With PBEsol, we obtain for an As₂Co₂Eu(101) slab in I4/mmm, No. 139 (film thickness 11.1 Å) a work function of 4.6 eV.